DFT results

Compound  Symmetry  System  Functional  Remark  Result
β-Si3N4  P63/m  Ge on Si's site, charge -1, spin 1/2, about Cs symmetry, nucleus: Si with 4 N at 1.65 to 1.74 Å, 3.03 Å from the atom with the most spin, mean of 2 alike  r2SCAN on HSE06 geometries  this charge is never the stable one  net spin within the atom's Voronoi cell 0.031 electrons
α-quartz silica  -  Sc substitutional on Si, charge 0, spin 1/2, about C1 symmetry, nucleus: Sc with 4 O at 1.89 to 2.11 Å, part of the defect, 2.11 Å from the atom with the most spin  HSE06  HSE06, which gave the structure, may spread the hole too far  net spin within the atom's Voronoi cell -0.017 electrons; s-projected spin magnetization within the atom's PAW sphere -0.002 electrons; N_p↑ − N_p↓ in the atom's PAW sphere -0.003 electrons; d contribution to the site's PAW-sphere spin magnetisation -0.018 electrons
diamond cubic silicon  Fd-3m  defect pair of N at a substitutional site and Au at a substitutional site, charge 0, spin 1, about C3v symmetry, nucleus: Si with 4 Si at 2.35 to 2.36 Å, 7.7 Å from the atom with the most spin, mean of 6 alike  r2SCAN on HSE06 geometries  the ground state is unsure  net spin within the atom's Voronoi cell 0.017 electrons
4H-SiC  P63mc  Cl on C's site next to a vacancy of Si, 4H polytype, charge +2, spin 3/2, on the hexagonal site of Si and the quasi-cubic site of C, about Cs symmetry, nucleus: Si with 4 C at 1.84 to 1.89 Å, 1.84 Å from the atom with the most spin, mean of 4 alike  PBEsol on HSE06 geometries  a state with opposed spins is lower; the ground state is unsure  net spin within the atom's Voronoi cell 0.015 electrons
monoclinic HfO2  P21/c  C on O's site next to F on O's site, charge +2, spin 1/2, on the O site with 3 Hf at a mean 2.08 Å and the O site with 3 Hf at a mean 2.08 Å, about C1 symmetry, nucleus: Hf with 7 O at 2.03 to 2.23 Å, 3.14 Å from the atom with the most spin  HSE06  -  net spin within the atom's Voronoi cell 0.010 electrons; s-projected spin magnetization within the atom's PAW sphere 0.001 electrons; N_p↑ − N_p↓ in the atom's PAW sphere 0.001 electrons; d contribution to the site's PAW-sphere spin magnetisation 0.008 electrons